CdMgS2 in P4/mmm, No. 123 by hybrid DFT (HSE06) → calculated band gap 1.23 eV
Pb2Ru2LaSr in P4mm, No. 99 by hybrid DFT (HSE06) → calculated band gap 0.00 eV
SnTi3 in Pmmn, No. 59, -1% uniaxial strain along [001] by DFT (PBEsol) → calculated band gap 0.00 eV
SnGaFe4Os2 in Amm2, No. 38 by rVV10 → calculated band gap 0.00 eV
MAX-phase GaMo2C, -1.6% uniaxial strain along [0001] by DFT (r2SCAN) → calculated band gap 0.00 eV [observed: unstrained GaMo2C (MAX phase, P63/mmc): band gap 0 eV (a metal, no gap)]
Ta5Se4 in I4/m, No. 87 by AM05 → calculated band gap 0.00 eV
K2SeCl2Br4 in I4/m, No. 87 by optB86b-vdW → calculated band gap 2.10 eV
Nb3B2 in P4/mbm, No. 127, +3% uniaxial strain along [110], other dimensions held by OFR2 → calculated band gap 0.00 eV [observed: unstrained Nb3B2 (P4/mbm): band gap 0 eV (metallic, no gap)]
C14H20CuF12N2O2 in P2/c, at 1.5 GPa by HSE06+D3 → calculated band gap 3.77 eV
Co3Ir in Imm2, No. 44 by DFT (LDA) → calculated band gap 0.00 eV
C5H5NO3S in P2_1/c, No. 14, at 6 GPa by DD-RSH-CAM → calculated band gap 5.40 eV
Mg8SeTe7 in Pmm2, No. 25, +3% uniaxial strain along [010] by hybrid DFT (HSE06) → calculated band gap 2.96 eV